Simulation summary

1. Rb6TeSe5 (space group P31m): PBE0 (remark: doubtful: it includes the strain energy of another functional's geometry) enthalpy of mixing ΔH_mix from the P-62m end members RbSe and RbTe 5.159 meV atom⁻¹
2. Rb3Te2Se (space group P3): PBE0 (remark: doubtful: it includes the strain energy of another functional's geometry) enthalpy of mixing ΔH_mix from the P-62m end members RbSe and RbTe 6.609 meV atom⁻¹
3. Rb6Te5Se (space group P31m): HSE06 (remark: doubtful: the cell and its end members may not have kept one structure) enthalpy of mixing ΔH_mix from the P-62m end members RbSe and RbTe 2.199 meV atom⁻¹